DFT results

At the PET-OMAD-S (machine-learned potential) level, wurtzite ZnO (P63mc) (+2% uniaxial strain along [0001], other dimensions held) shows an energy relative to the unstrained cell of 3.037 meV/atom and a uniaxial stress, positive in tension of 4.145 GPa.

According to PBEsol, HgS (P63mc, hexagonal) (shear strain of +1.12% between the [11-20] and [1-100] directions) has an energy relative to the unstrained cell of 0.136 meV/atom and a shear stress of 0.157 GPa.